palladium (Fm-3m, cubic), vacancy-trapped sulfur, S next to 8 Pd, including the vacancy's formation, S taken from H2S with release of H2 by r2SCAN+rVV10 on rescaled r2SCAN geometries (remark: not checked against measurements; run without spin, though r2SCAN would give the crystal moments) => solution energy (without zero-point energy) 0.09 eV, solution energy (with zero-point energy from r2SCAN) -0.02 eV
tantalum(IV) carbide (Fm-3m, cubic), N bound to the C vacancy, N next to 6 Ta, including the vacancy's formation, N taken from NH3 with release of H2, removed C referred to the pure element by PBEsol on rescaled r2SCAN geometries (remark: not checked against measurements) => solution energy (without zero-point energy) 0.31 eV, solution energy (with zero-point energy from r2SCAN) -0.12 eV
porous organosilicate glass (SiCOH) with two methyl groups to three Si (modelled as Si27C18O45H54), one HCl molecule, at one cell's lowest site, centred 3.01 Å from the nearest atom of the undisturbed glass, closest contact H to O 1.78 Å by r2SCAN on r2SCAN+rVV10 geometries (remark: not checked against measurements; the glass is a bond-switching model) => solution energy (from the free gas, negative if bound) -0.29 eV
La atom dissolved interstitially in amorphous TiO2, charge +3, Fermi level at mid-gap, mean over cells' lowest sites by DD-PBE0 on r2SCAN geometries (remark: not checked against measurements; a learned potential made the glass) => solution energy (against a free La atom) -13.11 eV
an extra Ba atom in hydrogenated amorphous silicon nitride (SiN:H) with 20% H, charge +2, Fermi level at mid-gap, mean over cells' lowest sites by PBEsol on r2SCAN geometries (remark: not checked against measurements; the glass is a bond-switching model; the guest binds to a flaw of the glass in some cells) => solution energy (against bulk Ba) -1.63 eV, solution energy (against a free Ba atom) -3.75 eV
Cd atom dissolved interstitially in amorphous SiO2, charge 0, mean over cells' lowest sites by r2SCAN+rVV10 on r2SCAN geometries (remark: not checked against measurements; a learned potential made the glass) => solution energy (against bulk Cd) 0.93 eV, solution energy (against a free Cd atom) -0.40 eV
Ti (P63/mmc), interstitial F, most stable site, F next to 6 Ti, F taken from F2 gas by RPBE on rescaled r2SCAN geometries (remark: not checked against measurements) => solution energy (without zero-point energy) -3.07 eV, solution energy (with zero-point energy from r2SCAN) -3.03 eV
scandium trialuminide (Pm-3m, cubic), Na at the Sc position, rich limits set by the pure elements or spontaneous vacancies, ignoring other compounds by RPBE on r2SCAN geometries (remark: not checked against measurements) => solution energy (Al-rich, Na from bulk Na) 0.72 eV, solution energy (Sc-rich, Na from bulk Na) 2.47 eV
an extra Bi atom in amorphous SiO2, charge 0, mean over cells' lowest sites by PBEsol on r2SCAN geometries (remark: not checked against measurements; a learned potential made the glass) => solution energy (against bulk Bi) 2.99 eV, solution energy (against a free Bi atom) 0.09 eV
TiSi2 (Fddd), Li on Si's site by PBEsol on r2SCAN geometries (remark: not checked against measurements) => solution energy (against bulk Li and bulk Si) 1.84 eV
an extra Li atom in amorphous SnO2, charge +1, Fermi level at mid-gap, mean over cells' lowest sites by DFT-r2SCAN (remark: not checked against measurements; a learned potential made the glass) => solution energy (against bulk Li) -4.39 eV, solution energy (against a free Li atom) -5.97 eV
wolfram (Im-3m, cubic), interstitial Br, most stable site, Br next to 5 W, host W displaced off the lattice sites, Br taken from HBr with release of H2 by RPBE on rescaled r2SCAN geometries (remark: not checked against measurements; the small cell strains the interstitial, raising its energy) => solution energy (without zero-point energy) 11.61 eV, solution energy (with zero-point energy from r2SCAN) 11.65 eV
phosphosilicate glass (P/Si molar ratio 0.125, simulated as Si32P4O74), one HCl molecule, at one cell's lowest site, centred 3.03 Å from the nearest atom of the undisturbed glass, closest contact H to O 1.78 Å by rev-vdW-DF2 on r2SCAN+rVV10 geometries (remark: not checked against measurements; the glass is a bond-switching model; for the intact gas, which may also react with the glass) => solution energy (from the free gas, negative if bound) -0.43 eV
extra indium atom in a low-density model of amorphous SiO2, charge +2, Fermi level at mid-gap, mean over cells' lowest sites by HSE06 on r2SCAN geometries (remark: not checked against measurements; the glass is a bond-switching model) => solution energy (against a free In atom) 1.48 eV
tungsten hemicarbide (P-31m, trigonal), interstitial Ni by DFT-r2SCAN (remark: not checked against measurements) => solution energy (against bulk Ni) 2.37 eV
an extra Mo atom in hydrogenated amorphous carbon (a-C:H) with 36% H, charge +1, Fermi level at mid-gap, mean over cells' lowest sites by DD-PBE0 on r2SCAN geometries (remark: not checked against measurements; the glass is a bond-switching model) => solution energy (against a free Mo atom) -1.98 eV